Computed values

compound & space group & system & experimental value & method & remark & theoretical energy gap [eV] \\
\hline
Sn2Al2AgLiSe8 & Imm2 & - & - & DFT-r2SCAN & - & 0.41 \\
Pt2HfSe6 & C2/m & - & - & r2SCAN+rVV10 & - & 0.69 \\
CuAuPtSc & Pmmm & (001) in-plane biaxial strain of +2.25% & - & DFT-HSE06 & - & 0.00 \\
C18H12N2S2 & P-1 & P = 4 GPa & - & HSE06+D3(BJ) & doubtful: the result may owe much to the strain of another method's geometry & 0.00 \\
CdNaI3 & R-3 & (0001) biaxial strain, ε∥ = +2%, ε⊥ = 0 & - & GLLB-SC & - & 3.94 \\
carbon diselenide & Pbcn & P = 2 GPa & - & DD-RSH-CAM & - & 2.92 \\
silver indium telluride & P3m1 & (0001) biaxial strain, ε∥ = +1.6%, ε⊥ = 0 & unstrained AgInTe2 (chalcopyrite, I-42d): band gap = 0.95 eV (thermal gap at 0 K) & DFT-PBEsol & - & 0.00 \\
Sc4ZrAg & P4/mmm & +2.4% biaxial strain in the (001) plane, other dimensions held & - & r2SCAN+SOC & - & 0.00 \\
Ca2PtO4 & Cmmm & - & - & DD-PBE0 & - & 3.68 \\
ReWZr2S8 & Pmm2 & +4.5% [100]/[001] shear strain & - & rev-vdW-DF2 & - & 0.00 \\
Ni5Co5Fe2 & C2/m & (010) biaxial strain, ε∥ = +1%, ε⊥ = 0 & - & DFT-HSE06 & - & 0.00 \\
PbLu3C & Pm-3m & - & - & DFT-HSE06 & - & 0.00 \\
Sn2AuPd9 & P-3m1 & fixed Ni9AuSn2 cell & - & HSE12s & - & 0.00 \\
Cr2TaB4 & Immm & - & - & DFT (LDA) & - & 0.00 \\
carbon dioxide-I & - & - & - & rVV10 & - & 6.49 \\
CuPt-ordered GaP0.5As0.5 & R3m & P = 1.5 GPa & GaP0.5As0.5 (alloy, F-43m) at ambient pressure: band gap = 2.05 eV & GW (G0W0 from PBE) & - & 1.87 \\
silver gallium sulfide & Amm2 & - & AgGaS2 (I-42d): band gap = 2.62 eV (298 K) & DFT-HSE06 & - & 0.00 \\
Cd2SnSe3S & Cm & - & - & B3PW91 & - & 2.43 \\
Bi2SbAsS6Se2 & P1 & - & - & TPSSh & - & 2.04 \\
TaTlF8 & Amm2 & - & - & DSH & - & 5.76 \\
CrLaCl2F4 & I4/mmm & (001) in-plane biaxial strain of +2% & - & DFT-HSE06 & - & 4.17 \\
Cd3GeS3Te & Amm2 & - & - & DFT-HSE06 & - & 1.50 \\
Ag5F4I & I4/m & (001) in-plane biaxial strain of +0.75% & - & PBEsol+D3(BJ) & - & 0.23 \\
K3SiTe3 & C2/m & - & - & DFT-PBEsol & - & 1.75 \\
bismuth niobate & C2/c & - & BiNbO4 (phase not stated): band gap = 2.6 eV & TM & - & 2.68 \\
Fe2Pb2NaN3 & C2/c & - & - & DFT-PBEsol & - & 0.00 \\
Al3Cu2Gd & P6/mmm & - & - & r2SCAN+SOC & - & 0.00 \\
C16H8Te3 & P212121 & - & - & PBE0-1/3 & - & 3.98 \\
Sn2AgCuPd4 & P4/nmm & P = 8 GPa & - & DFT-PBEsol & - & 0.00 \\
indium bismuthide & P4/nmm & (100) in-plane biaxial strain of -3.6% & - & DFT-HSE06 & - & 0.00 \\
NbVCN & C2/m & P = 9 GPa & - & DFT-r2SCAN & - & 0.00 \\
TiZrHfSe6 & Cm & - & - & HSE06+D3(BJ) & - & 0.66 \\